First-principles data

At the r2SCAN+rVV10 level, a 6-atom Cu cluster on Si(100)-(2×1), with one Cl on each dimer atom (lowest flat-lying form) (remark: an atom lies within the surface; the flat form isn't level) shows a shortest Cu-Cu bond length in the cluster of 2.33 Å, a shortest bond length to surface Cl of 2.32 Å, a Q_Bader of the cluster of 0.82 e, a Hirshfeld-partitioned net spin moment on the supported cluster of 0.0 μ_B and an adhesion energy relative to the free cluster frozen in its supported geometry (positive = bound) of 7.01 eV. According to DFT (r2SCAN), an O atom (bonded to 2 In and 1 Zn; 3.17 Å from the defect) at interstitial H (charge -1; as a hydroxyl; nearest metals Zn at 2.5 Å, Zn at 2.7 Å, In at 2.8 Å, In at 2.8 Å and In at 2.9 Å) in a-InZnO (In:Zn = 5:1) (remark: not checked against measurements; a learned potential made the glass; it may ionize in a larger cell; metals trap two of the electrons, and in HSE06 such forms are almost never as stable as charge +1; without the cell's charged background, about 0.2 eV higher per unit of positive charge; with the core hole its sign may differ) has an O 1s binding energy shift in the initial-state approximation, relative to the O mean in the pristine film of 0.24 eV and a defect-induced initial-state shift in the O 1s binding energy of the same atom of 0.02 eV. According to PBEsol on HSE06 geometries, the vacancy-Al pair (V(Mg)–Al(Mg)) in periclase (MgO) (charge +1, spin 1, about C2v symmetry, nucleus: Mg with 6 O at 2.04 to 2.15 Å, 2.15 Å from the atom with the most spin, mean of 4 alike) has a C_Q(²⁵Mg) of 1.19 MHz and a net spin within the atom's Voronoi cell of -0.004 electrons. At the hybrid DFT (HSE06) level, the H-vacancy pair (Hᵢ–V(O)) in alpha-quartz SiO₂ (total magnetic moment 0 μB for q = +1 and 1 μB for q = 0) (remark: one charge is never the lowest (negative U); one vibration describes it poorly; from an extrapolated curve; such barriers missed their lab check, and real ones can be far lower) shows a classical e⁻ capture barrier (CCD curve crossing, q_initial = +1) of 0.11 eV and an electron capture barrier from Marcus theory (initial charge state +1) of 0.03 eV. According to r2SCAN with semicore states, an O atom (bonded to 1 In and 2 Ga at 1.84 to 2.11 Å) in amorphous multicomponent oxide with In, Ga and Zn cations in a mole ratio of 1:4:1 (quenched, defect-free, sample ID 4) (remark: such values missed their lab check; a learned potential made the glass) has a ¹⁷O NMR quadrupolar coupling parameter C_Q of 6.22 MHz. At the PBEsol ΔSCF on r2SCAN+rVV10 geometries level, an O atom (in C8H19O3Ti; bonded to H and Ti, and to Ti of the surface; donating an H bond to O) of the adsorbed product of the step O-Ti(OtBu)3* + H2O → O-Ti(OH)(OtBu)2* + tBuOH (earlier: Ti(OtBu)4 binds at O-H and loses OtBu as tBuOH) on hydroxylated anatase TiO2(001), with 4.7 terminal OH per nm² (coverage 0.78 per nm²) (remark: not checked against measurements; the real surface's full reconstruction is left out; the product may have lower forms) shows an O 1s chemical shift referenced to the oxygen atom bonded to 2 H in the free H₂O molecule of -3.08 eV. According to PBEsol on r2SCAN geometries, substitutional Au solute on the Ti site at the (0001) deformation fault (I2) in Ti [P6₃/mmc] (remark: not checked against measurements) has a segregation energy at the site closest to the fault plane (negative = bound) of -0.246 eV. According to harmonic transition-state theory on rev-vdW-DF2, the splitting of surface-bound SiH₃F into surface-bound SiH₂F and one hydrogen adatom on the nickel/silicon-terminated (010) face of NiSi (b the shortest axis, c the longest) (remark: this method missed its lab check on barriers; a bond is so stretched that an adsorbate may be little more than its pieces; the barrier may be too low, as DFT didn't follow the whole path) has a log10 of the site-normalized backward rate constant in s⁻¹ at unit coverages, 300 °C of 6.5. At the rev-vdW-DF2 level, an ordered monolayer of the carboxylic acid C9H18O2 (R-COOH → RCOO* + H*, R = octyl, H* on a surface anion) on uncoated hexagonal La₂O₃ (0001) (2.99 molecules/nm², 2 per cell) (remark: this kind of calculation missed its lab check; such tilts were far too large; includes a rearrangement of the surface) shows a mean chain tilt from the substrate normal of 57.5 degrees. According to DFT (r2SCAN), Al substituting for Ti at the (101) twin boundary in C54 TiSi2 (2.49 solute atoms per nm², with a the shortest axis and c the longest) has a minimum Al-Si distance of 2.53 Å, a minimum Al-Ti distance of 3.11 Å, a net atomic charge of the Al solute from Bader analysis of 1.88 e and a dilation normal to the GB plane relative to the clean GB of 0.05 Å. According to hybrid DFT (HSE06), an As vacancy near the interface of Al₂O₃ on As-terminated In₀.₅Ga₀.₅As(001) (6.8 Å into the In₀.₅Ga₀.₅As from interface 1, the upper As-terminated (001) face of In₀.₅Ga₀.₅As against Al₂O₃, site bonded to 2 Ga + 2 In) (remark: one site in one model; a metastable level; this method missed its lab check) has a vertical charge transition level above the In₀.₅Ga₀.₅As VBM (charge +3 → +2) of 0.57 eV, a relaxation energy after the vertical transition from charge +3 to +2 of 0.51 eV and a ΔQ between the relaxed geometries of charge states +3 and +2 of 10.0 amu^½ Å. According to r2SCAN with semicore states, an O atom (bonded to 1 In and 2 Ga at 1.85 to 2.09 Å) in amorphous In-Ga oxide (In:Ga = 1:1) (defect-free, quenched sample 7) (remark: such values missed their lab check; a learned potential made the glass) has a ¹⁷O NMR quadrupolar coupling parameter C_Q of 5.70 MHz. According to r2SCAN on HSE06 geometries, the N-Li pair (N(O)–Li(Ga)) in beta-Ga₂O₃ (charge +2, spin 1/2, on the Ga site with 4 O at a mean 1.84 Å and the O site with 3 Ga at a mean 1.87 Å, about C1 symmetry, nucleus: O with 1 N at 1.33 Å and 2 Ga at 2.17 to 2.22 Å, 1.33 Å from the atom with the most spin) has a ¹⁷O quadrupolar coupling constant C_Q of -12.8 MHz and a net spin within the atom's Voronoi cell of 0.177 electrons. At the BEEF-vdW on rescaled rev-vdW-DF2 geometries level, interstitial N in the Ru(101̄0) subsurface (4.3 N/nm² adlayer (3 per cell), weakest-bound atom placed in its most stable position at most 2.15 Å beneath the surface, all others adsorbed) (remark: the same calculation in rev-vdW-DF2 missed its lab check on pure metals) shows a ΔE vs. N(ads) of 1.51 eV. At the DFT (PBEsol) level, Os/Cu(110) (single adatom) (remark: the same calculation in r2SCAN+rVV10 missed its lab check on barriers; the adatom is metastable, as it's lower once it enters or rearranges the surface) shows a barrier for replacement of a surface-layer atom by the adatom (exchange process) of 0.244 eV. At the r2SCAN+rVV10//rev-vdW-DF2 level, the reaction Al(CH3)2Cl* → Al(CH3)Cl* + CH3* on Al/Sc-terminated Al3Sc(111) precovered with 2.5 (MeCp) per nm² (2.03 nm² cell) (remark: the same calculation in rev-vdW-DF2 missed its lab check on clean surfaces' barriers; the surface itself rearranges; the layer rearranges into a higher form than its reference, and a lower one may exist; may include a further rebuilding of the surface; the clean surface's cell may differ in width) shows a transition-state destabilisation relative to the clean surface, both energies referenced to the gas (positive = less stable) of 0.66 eV. According to ωB97X-D3(BJ), gaseous Se(OH)(OtBu)⁺ (doublet, cation of: (tert-butoxo)(hydroxo)selenium) has a ZPE of 3.805 eV. At the r2SCAN ΔSCF on r2SCAN+rVV10 geometries level, a surface C atom (bonded to 3 C, and to O of the adsorbate; 0.1 Å above the adsorbate-free surface's top heavy atom) beside reacted H2O (split into OH (on C) and H (on C)) on bare (100) face of diamond, reconstructed 2×1 with symmetric dimers (coverage 0.99 × 10¹⁴ cm⁻²) (remark: other products may be lower) shows an E_B(C 1s) (adsorbate-free surface E_vac = 0, calibrated to one experimental line) of 291.95 eV, a C 1s binding energy shift relative to the substrate peak of 1.00 eV, an initial-state term of ΔE_B(C 1s) relative to the substrate line of 0.78 eV and a relaxation contribution to the C 1s chemical shift with respect to the substrate peak of 0.22 eV. According to PBEsol ΔSCF on r2SCAN+rVV10 geometries, a surface Ga atom (bonded to 3 As, and to F of the adsorbate; 2.7 Å below the adsorbate-free surface's top heavy atom) beside reacted NF3 (split into F2N (on As) and F (on Ga and In)) on pristine In₀.₅Ga₀.₅As (110) facet (coverage 0.69 × 10¹⁴ cm⁻²) (remark: its lab check passed, but had no case like this; the alloy is an ordered stand-in; its calibration, in a metal, may not carry over; other products may be lower) has an E_B(Ga 2p3/2) (adsorbate-free surface E_vac = 0, calibrated to one experimental line) of 1121.87 eV. At the PBEsol ΔSCF on r2SCAN+rVV10 geometries level, a C atom (in C2H6Al; bonded to 3 H and Al; one of 2 alike) of the adsorbed product of the step O-H* + AlMe3 → O-AlMe2* + CH4 on amorphous Al₂O₃ with 7.2 OH groups/nm² (coverage 0.90 × 10¹⁴ cm⁻²) (remark: not checked against measurements; one small patch, and a learned potential made the glass; the surface is metastable, as it has a lower form; the product may have lower forms) shows a C 1s CLS (reference: C bonded to 3 H and Al in TMAl gas) of -0.86 eV. At the HSE06 on r2SCAN geometries level, an O atom (bonded to 2 Ga and 1 Zn; 2.51 Å from the defect) at interstitial H (charge -1; as a hydroxyl; nearest metals Ga at 2.5 Å, Zn at 2.6 Å, Zn at 2.7 Å, Ga at 2.7 Å and Ga at 3.6 Å) in a-GaZnO (Ga:Zn = 1:1) (remark: such values missed their lab check; a learned potential made the glass; metals trap two of the electrons; includes a lasting rearrangement of the glass) shows a ¹⁷O NMR quadrupolar coupling parameter C_Q of 5.17 MHz. At the RPBE//rev-vdW-DF2 level, cyclo[CH₂CH₂CH₂CHCHCH]* → chd* + H* on Ir(100) (chd: 1,3-cyclohexadiene) shows a forward activation barrier from the adsorbed reactant of 0.48 eV. At the harmonic transition-state theory on rev-vdW-DF2 level, the loss of one H atom from adsorbed CH₂CNH to the Hf/N-terminated HfN(100) surface, leaving CH₂CN* and H* (remark: this method missed its lab check on barriers) shows a log10 of the forward rate constant in s⁻¹ at 200 °C of 3.3, a log10 of the forward rate constant in s⁻¹ at 300 °C of 5.1, a log10 of the forward rate constant in s⁻¹ at 400 °C of 6.4, a log10 of the site-normalized backward rate constant in s⁻¹ at unit coverages, 300 °C of -1.1 and a log₁₀ of the surface reaction probability per collision from the gas phase at 300 °C of 0.0. According to LAK on r2SCAN geometries, MgZnO₂ (Pmc2₁) with 6.25% Nb substitution for Mg (1.3×10²¹ cm⁻³) (long-range-ordered alloy, regularly spaced neutral dopants, constrained to the pristine r2SCAN cell, no SO coupling) (remark: the same calculation in HSE06 missed its lab check) has a BM shift (undoped host, RBA, same electron density n) of 1.094 eV, a Drude effective mass of the dopant-free host with as many conduction electrons, modelled with rigid bands of 0.505 m0 and a bare plasma energy for the same number of electrons in the rigid bands of the undoped host of 1.90 eV. At the detailed balance with unit sticking on r2SCAN+rVV10//rev-vdW-DF2 level, HCN adsorbed on Rh(100) (remark: the same calculation in rev-vdW-DF2 missed its lab check on binding energies) shows a log10(k_d/s⁻¹) for desorption at 200 °C of -8.9, a log10(k_d/s⁻¹) for desorption at 300 °C of -4.4 and a log10(k_d/s⁻¹) for desorption at 400 °C of -1.2. At the ωB97M-V/SMD//B3LYP-D4 level, the third transition state in the aqueous cleavage of the Ge-Ge bond of GeH2(OH)-GeH3 (a cluster model of germanium) by F⁻ with NH4⁺ (3 further explicit waters, etchant at 1 mol/L, its parts already together, associative path; at this point: H transfer) shows a charge of the central Ge in Knizia's intrinsic atomic orbital scheme of 1.22 e and an IAO partial charge of the leaving germanium atom of -0.09 e. According to harmonic transition-state theory on rev-vdW-DF2, the reaction SiHCl3* → SiCl3* + H* on Si-terminated NiSi2(111) precovered with 1.7 PF3 per nm² (1.15 nm² cell) (remark: this method missed its lab check on clean surfaces' barriers; may be too fast, as any rise to the separated fragments isn't counted) has a log10 of the forward rate constant in s⁻¹ at 200 °C of 8.5, a log10 of the forward rate constant in s⁻¹ at 300 °C of 9.2, a log10 of the forward rate constant in s⁻¹ at 400 °C of 9.6 and a common logarithm of the reaction probability per surface collision from the gas phase at 300 °C, layer blocking not included of -3.3. At the G0W0@ωB97X-D3(BJ)//ωB97X-D3(BJ) level, gaseous AlF2Br (name: bromodifluoroaluminium) (remark: not checked against measurements) shows an IE of occupied level 2, numbered from the top with degenerate levels merged of 13.7 eV, an IE of occupied level 3, numbered from the top with degenerate levels merged of 15.6 eV, an IE of occupied level 4, numbered from the top with degenerate levels merged of 16.1 eV, an IE of occupied level 5, numbered from the top with degenerate levels merged of 16.8 eV, an IE of occupied level 6, numbered from the top with degenerate levels merged of 17.8 eV and an IE of occupied level 7, numbered from the top with degenerate levels merged of 24.8 eV. According to optB88-vdW//rev-vdW-DF2, the reaction Ta((CH3)3CN)(N(CH3)2)2* → Ta((CH3)3CN)(N(CH3)2)* + N(CH3)2* on N-terminated ε-TaN(10-11) (remark: this method puts whole depositions too far uphill) has a surface reaction energy ΔE, each adsorbate in its own cell of -0.08 eV. According to LC-ωPBE-D3(BJ)/SMD//B3LYP-D4, the Si-N bond-breaking reaction in wet etching of silicon nitride by aqueous F⁻ (cluster model Si(OH)₃-NHSiH₃) (2 additional explicit H₂O, etchant at 1 mol L⁻¹, associative reaction path) (remark: this method missed its lab check; in ωB97M-V/SMD it lies below a neighboring minimum, so is no barrier from that side) has a ΔG(separated reactants → H-transfer TS3) at 25 °C of 53.2 kJ/mol and a G_rel of the 4th TS (Si–N bond-breaking step, 25 °C, separated reactants as reference) of 43.4 kJ/mol. According to r2SCAN on r2SCAN+rVV10 geometries, a C atom (bonded to H and 2 C, and to Ge of the surface; one of 2 alike) of intact adsorbed benzene on clean Ge(100)-p(2×2) with buckled dimers (coverage 0.78 × 10¹⁴ cm⁻²) has a Q_Bader of C (ground state) of -0.20 e, a Q_Bader of C (final state, incl. core-hole charge) of -1.20 e, a Bader electron gain ΔN of the adsorbate in response to core ionization (overestimates the transferred charge) of 0.56 and a full span of initial-state C 1s XPS shifts within the set of like atoms (highest − lowest) of 0.07 eV. According to HSE06 on r2SCAN+rVV10 geometries, wurtzite-structure ZnO with 25% of its cation sites occupied by Cd ((0001) film, equibiaxial strain +3%, one SQS realization (Zn₃₆Cd₁₂O₄₈), lowest unconstrained path found for polarization switching in 48 f.u.) (remark: not checked against measurements) has an energy barrier for polarization reversal of 43.8 meV per formula unit.